Relaxed structures from a DFT study of these cases:
- the Σ3 (55-1)/(117)[1-10] asymmetric tilt grain boundary in fcc Cu; pulled along its normal at 0 K with the lateral lattice held, 53-site bicrystal 2.5 Å across at its narrowest with boundaries 13 Å apart
- a perfect crystal of fcc Cu; in its smallest cell

They can include metastable forms, forms that only their symmetry keeps from distorting, and reference structures, such as a clean host or a free molecule. Many lattices were held, and may come from another functional. Learned potentials proposed many of the starting structures, and made any amorphous part.

A periodic cell (1 Cu atom), relaxed in RPBE with the lattice held, which leaves a tensile stress of 15.4 GPa along z:
1
Lattice="2.6022 0 0 0 -0.3644 2.963 -1.3011 -2.0041 1.1852" pbc="T T T"
Cu 0 0 0

A periodic cell (1 Cu atom), relaxed in RPBE with the lattice held, which leaves a tensile stress of 16.2 GPa along z:
1
Lattice="2.6022 0 0 0 -0.3644 3.0403 -1.3011 -2.0041 1.2161" pbc="T T T"
Cu 0 0 0

A periodic cell (1 Cu atom), relaxed in RPBE with the lattice held, which leaves a tensile stress of 16.8 GPa along z:
1
Lattice="2.6022 0 0 0 -0.3644 3.1176 -1.3011 -2.0041 1.2471" pbc="T T T"
Cu 0 0 0

A periodic cell (1 Cu atom), relaxed in RPBE with the lattice held, which leaves a tensile stress of 17.2 GPa along z:
1
Lattice="2.6022 0 0 0 -0.3644 3.1949 -1.3011 -2.0041 1.278" pbc="T T T"
Cu 0 0 0

A periodic cell (1 Cu atom), relaxed in RPBE with the lattice held, which leaves a tensile stress of 17.2 GPa along z:
1
Lattice="2.6022 0 0 0 -0.3644 3.2722 -1.3011 -2.0041 1.3089" pbc="T T T"
Cu 0 0 0

A periodic cell (1 Cu atom), relaxed in RPBE with the lattice held, which leaves a tensile stress of 17.2 GPa along z:
1
Lattice="2.6022 0 0 0 -0.3644 3.4268 -1.3011 -2.0041 1.3707" pbc="T T T"
Cu 0 0 0

A periodic cell (1 Cu atom), relaxed in RPBE with the lattice held, which leaves a tensile stress of 17.1 GPa along z:
1
Lattice="2.6022 0 0 0 -0.3644 3.5041 -1.3011 -2.0041 1.4016" pbc="T T T"
Cu 0 0 0

A periodic cell (1 Cu atom), relaxed in RPBE with the lattice held, which leaves a tensile stress of 16.9 GPa along z:
1
Lattice="2.6022 0 0 0 -0.3644 3.5814 -1.3011 -2.0041 1.4326" pbc="T T T"
Cu 0 0 0

A periodic cell (1 Cu atom), relaxed in RPBE with the lattice held, which leaves a tensile stress of 17.2 GPa along z:
1
Lattice="2.6022 0 0 0 -0.3644 3.3689 -1.3011 -2.0041 1.3475" pbc="T T T"
Cu 0 0 0

A periodic cell (1 Cu atom), relaxed in r2SCAN with the lattice held, which leaves a tensile stress of 0.8 GPa along z:
1
Lattice="2.5334 0 0 -1.2667 -1.5964 -1.5051 0 2.4833 -0.5017" pbc="T T T"
Cu 0 0 0

A periodic cell (1 Cu atom), relaxed in r2SCAN with the lattice held, which leaves a tensile stress of 6.2 GPa along z:
1
Lattice="2.5334 0 0 -1.2667 -1.5964 -1.5502 0 2.4833 -0.5167" pbc="T T T"
Cu 0 0 0

A periodic cell (1 Cu atom), relaxed in r2SCAN with the lattice held, which leaves a tensile stress of 10.9 GPa along z:
1
Lattice="2.5334 0 0 -1.2667 -1.5964 -1.5954 0 2.4833 -0.5318" pbc="T T T"
Cu 0 0 0

A periodic cell (1 Cu atom), relaxed in r2SCAN with the lattice held, which leaves a tensile stress of 14.9 GPa along z:
1
Lattice="2.5334 0 0 -1.2667 -1.5964 -1.6405 0 2.4833 -0.5468" pbc="T T T"
Cu 0 0 0

A periodic cell (1 Cu atom), relaxed in r2SCAN with the lattice held, which leaves a tensile stress of 18.0 GPa along z:
1
Lattice="2.5334 0 0 -1.2667 -1.5964 -1.6857 0 2.4833 -0.5619" pbc="T T T"
Cu 0 0 0

A periodic cell (1 Cu atom), relaxed in r2SCAN with the lattice held, which leaves a tensile stress of 20.6 GPa along z:
1
Lattice="2.5334 0 0 -1.2667 -1.5964 -1.7308 0 2.4833 -0.5769" pbc="T T T"
Cu 0 0 0

A periodic cell (1 Cu atom), relaxed in r2SCAN with the lattice held, which leaves a tensile stress of 22.6 GPa along z:
1
Lattice="2.5334 0 0 -1.2667 -1.5964 -1.776 0 2.4833 -0.592" pbc="T T T"
Cu 0 0 0

A periodic cell (1 Cu atom), relaxed in r2SCAN with the lattice held, which leaves a tensile stress of 24.2 GPa along z:
1
Lattice="2.5334 0 0 -1.2667 -1.5964 -1.8211 0 2.4833 -0.607" pbc="T T T"
Cu 0 0 0

A periodic cell (1 Cu atom), relaxed in r2SCAN with the lattice held, which leaves a tensile stress of 25.2 GPa along z:
1
Lattice="2.5334 0 0 -1.2667 -1.5964 -1.8663 0 2.4833 -0.6221" pbc="T T T"
Cu 0 0 0

A periodic cell (1 Cu atom), relaxed in r2SCAN with the lattice held, which leaves a tensile stress of 25.7 GPa along z:
1
Lattice="2.5334 0 0 -1.2667 -1.5964 -1.9115 0 2.4833 -0.6372" pbc="T T T"
Cu 0 0 0

A periodic cell (1 Cu atom), relaxed in r2SCAN with the lattice held, which leaves a tensile stress of 25.9 GPa along z:
1
Lattice="2.5334 0 0 -1.2667 -1.5964 -1.9566 0 2.4833 -0.6522" pbc="T T T"
Cu 0 0 0

A periodic cell (1 Cu atom), relaxed in r2SCAN with the lattice held, which leaves a tensile stress of 26.0 GPa along z:
1
Lattice="2.5334 0 0 -1.2667 -1.5964 -2.0018 0 2.4833 -0.6673" pbc="T T T"
Cu 0 0 0

A periodic cell (1 Cu atom), relaxed in r2SCAN with the lattice held, which leaves a tensile stress of 25.8 GPa along z:
1
Lattice="2.5334 0 0 -1.2667 -1.5964 -2.0469 0 2.4833 -0.6823" pbc="T T T"
Cu 0 0 0

A periodic cell (1 Cu atom), relaxed in r2SCAN with the lattice held, which leaves a tensile stress of 25.6 GPa along z:
1
Lattice="2.5334 0 0 -1.2667 -1.5964 -2.0921 0 2.4833 -0.6974" pbc="T T T"
Cu 0 0 0

A periodic cell (1 Cu atom), relaxed in r2SCAN with the lattice held, which leaves a tensile stress of 25.2 GPa along z:
1
Lattice="2.5334 0 0 -1.2667 -1.5964 -2.1372 0 2.4833 -0.7124" pbc="T T T"
Cu 0 0 0

A periodic cell (1 Cu atom), relaxed in r2SCAN with the lattice held, which leaves a tensile stress of 25.9 GPa along z:
1
Lattice="2.5334 0 0 -1.2667 -1.5964 -2.013 0 2.4833 -0.671" pbc="T T T"
Cu 0 0 0

A periodic cell (1 Cu atom), relaxed in PBEsol with the lattice held, which leaves a tensile stress of 0.8 GPa along z:
1
Lattice="2.5238 0 0 -1.2619 -1.5903 -1.4994 0 2.4738 -0.4998" pbc="T T T"
Cu 0 0 0

A periodic cell (1 Cu atom), relaxed in PBEsol with the lattice held, which leaves a tensile stress of 6.4 GPa along z:
1
Lattice="2.5238 0 0 -1.2619 -1.5903 -1.5444 0 2.4738 -0.5148" pbc="T T T"
Cu 0 0 0

A periodic cell (1 Cu atom), relaxed in PBEsol with the lattice held, which leaves a tensile stress of 11.3 GPa along z:
1
Lattice="2.5238 0 0 -1.2619 -1.5903 -1.5893 0 2.4738 -0.5298" pbc="T T T"
Cu 0 0 0

A periodic cell (1 Cu atom), relaxed in PBEsol with the lattice held, which leaves a tensile stress of 15.3 GPa along z:
1
Lattice="2.5238 0 0 -1.2619 -1.5903 -1.6343 0 2.4738 -0.5448" pbc="T T T"
Cu 0 0 0

A periodic cell (1 Cu atom), relaxed in PBEsol with the lattice held, which leaves a tensile stress of 18.6 GPa along z:
1
Lattice="2.5238 0 0 -1.2619 -1.5903 -1.6793 0 2.4738 -0.5598" pbc="T T T"
Cu 0 0 0

A periodic cell (1 Cu atom), relaxed in PBEsol with the lattice held, which leaves a tensile stress of 21.3 GPa along z:
1
Lattice="2.5238 0 0 -1.2619 -1.5903 -1.7243 0 2.4738 -0.5748" pbc="T T T"
Cu 0 0 0

A periodic cell (1 Cu atom), relaxed in PBEsol with the lattice held, which leaves a tensile stress of 23.4 GPa along z:
1
Lattice="2.5238 0 0 -1.2619 -1.5903 -1.7693 0 2.4738 -0.5898" pbc="T T T"
Cu 0 0 0

A periodic cell (1 Cu atom), relaxed in PBEsol with the lattice held, which leaves a tensile stress of 25.0 GPa along z:
1
Lattice="2.5238 0 0 -1.2619 -1.5903 -1.8142 0 2.4738 -0.6047" pbc="T T T"
Cu 0 0 0

A periodic cell (1 Cu atom), relaxed in PBEsol with the lattice held, which leaves a tensile stress of 26.0 GPa along z:
1
Lattice="2.5238 0 0 -1.2619 -1.5903 -1.8592 0 2.4738 -0.6197" pbc="T T T"
Cu 0 0 0

A periodic cell (1 Cu atom), relaxed in PBEsol with the lattice held, which leaves a tensile stress of 26.7 GPa along z:
1
Lattice="2.5238 0 0 -1.2619 -1.5903 -1.9042 0 2.4738 -0.6347" pbc="T T T"
Cu 0 0 0

A periodic cell (1 Cu atom), relaxed in PBEsol with the lattice held, which leaves a tensile stress of 26.9 GPa along z:
1
Lattice="2.5238 0 0 -1.2619 -1.5903 -1.9492 0 2.4738 -0.6497" pbc="T T T"
Cu 0 0 0

A periodic cell (1 Cu atom), relaxed in PBEsol with the lattice held, which leaves a tensile stress of 26.9 GPa along z:
1
Lattice="2.5238 0 0 -1.2619 -1.5903 -2.0391 0 2.4738 -0.6797" pbc="T T T"
Cu 0 0 0

A periodic cell (1 Cu atom), relaxed in PBEsol with the lattice held, which leaves a tensile stress of 26.7 GPa along z:
1
Lattice="2.5238 0 0 -1.2619 -1.5903 -2.0841 0 2.4738 -0.6947" pbc="T T T"
Cu 0 0 0

A periodic cell (1 Cu atom), relaxed in PBEsol with the lattice held, which leaves a tensile stress of 26.4 GPa along z:
1
Lattice="2.5238 0 0 -1.2619 -1.5903 -2.1291 0 2.4738 -0.7097" pbc="T T T"
Cu 0 0 0

A periodic cell (1 Cu atom), relaxed in PBEsol with the lattice held, which leaves a tensile stress of 27.0 GPa along z:
1
Lattice="2.5238 0 0 -1.2619 -1.5903 -2.0054 0 2.4738 -0.6685" pbc="T T T"
Cu 0 0 0

A periodic cell (1 Cu atom), relaxed in RPBE with the lattice held, which leaves a tensile stress of 0.7 GPa along z:
1
Lattice="2.6022 0 0 -1.3011 -1.6397 -1.5459 0 2.5507 -0.5153" pbc="T T T"
Cu 0 0 0

A periodic cell (1 Cu atom), relaxed in RPBE with the lattice held, which leaves a tensile stress of 4.9 GPa along z:
1
Lattice="2.6022 0 0 -1.3011 -1.6397 -1.5923 0 2.5507 -0.5308" pbc="T T T"
Cu 0 0 0
